{"compound": "Cs2AuSb", "space_group": "Cmcm", "system": "V_Sb^{×} center, supercell of 32 atoms", "method": "r2SCAN", "mean outward NN displacement Δr around the defect [Å]": -0.322, "greatest distance moved by any host atom [Å]": 0.493}
{"compound": "Ru5CoAl6", "space_group": "P4/mmm", "system": "Co_Ru^{×} center (site 2 of 3), supercell of 24 atoms", "method": "r2SCAN", "mean outward NN displacement Δr around the defect [Å]": -0.022, "greatest distance moved by any host atom [Å]": 0.030}
{"compound": "Ba2PdCuAl6", "space_group": "R-3m", "system": "V_Cu^{×} center, supercell of 40 atoms", "method": "r2SCAN", "mean outward NN displacement Δr around the defect [Å]": -0.061, "greatest distance moved by any host atom [Å]": 0.087}
{"compound": "Zr2AuC", "space_group": "P21/m", "system": "V_Au^{×} center, supercell of 32 atoms", "method": "r2SCAN", "mean outward NN displacement Δr around the defect [Å]": -0.026, "greatest distance moved by any host atom [Å]": 0.138}
{"compound": "Ga2PBi", "space_group": "I-42d", "system": "V_P^{×} center, supercell of 32 atoms", "method": "r2SCAN", "mean outward NN displacement Δr around the defect [Å]": -0.345, "greatest distance moved by any host atom [Å]": 0.466}
{"compound": "Ta2Ru3In", "space_group": "P4/mmm", "system": "In_Ru^{×} center (next to 6 Ru and 8 Ta), supercell of 24 atoms", "method": "r2SCAN", "mean outward NN displacement Δr around the defect [Å]": 0.038, "greatest distance moved by any host atom [Å]": 0.102}
{"compound": "MgCd3S3Se", "space_group": "Pm", "system": "V_Cd^{×} center (site 1 of 3), supercell of 32 atoms", "method": "r2SCAN", "mean outward NN displacement Δr around the defect [Å]": -0.085, "greatest distance moved by any host atom [Å]": 0.278}
{"compound": "Sc4PtAu3", "space_group": "Pmmm", "system": "neutral Au-on-Sc antisite (next to 4 Au, 4 Pt and 6 Sc), 32-atom cell", "method": "r2SCAN", "mean outward NN displacement Δr around the defect [Å]": 0.035, "greatest distance moved by any host atom [Å]": 0.450}
{"compound": "UNiO4", "space_group": "Imma", "system": "neutral Ni vacancy, 24-atom cell", "method": "PBEsol", "mean outward NN displacement Δr around the defect [Å]": 0.151, "greatest distance moved by any host atom [Å]": 0.232}
{"compound": "Zr7C2N5", "space_group": "C2/m", "system": "N_C^{×} center, supercell of 42 atoms", "method": "r2SCAN", "mean outward NN displacement Δr around the defect [Å]": 0.009, "greatest distance moved by any host atom [Å]": 0.030}
{"compound": "Hf4AuZn3", "space_group": "Pmm2", "system": "Hf_Zn^{×} center (site 1 of 3), supercell of 32 atoms", "method": "r2SCAN", "mean outward NN displacement Δr around the defect [Å]": 0.056, "greatest distance moved by any host atom [Å]": 0.140}
{"compound": "Ca2ScPt4Si3", "space_group": "C222", "system": "V_Ca^{×} center, supercell of 30 atoms", "method": "PBEsol", "mean outward NN displacement Δr around the defect [Å]": -0.016, "greatest distance moved by any host atom [Å]": 0.166}
{"compound": "NbWMn4", "space_group": "F-43m", "system": "Nb_W^{×} center, supercell of 24 atoms", "method": "r2SCAN", "mean outward NN displacement Δr around the defect [Å]": 0.019, "greatest distance moved by any host atom [Å]": 0.020}
{"compound": "SrCu2Al3", "space_group": "Cmcm", "system": "V_Cu^{×} center, supercell of 24 atoms", "method": "r2SCAN", "mean outward NN displacement Δr around the defect [Å]": -0.039, "greatest distance moved by any host atom [Å]": 0.084}
{"compound": "Ba3LaSn2O9", "space_group": "P-3m1", "system": "La_Ba^{×} center (site 2 of 2), supercell of 30 atoms", "method": "r2SCAN", "mean outward NN displacement Δr around the defect [Å]": -0.042, "greatest distance moved by any host atom [Å]": 0.251}
{"compound": "WMo2VS8", "space_group": "P3m1", "system": "neutral W-on-Mo antisite (site 1 of 2), 36-atom cell", "method": "rVV10", "mean outward NN displacement Δr around the defect [Å]": -0.002, "greatest distance moved by any host atom [Å]": 0.005}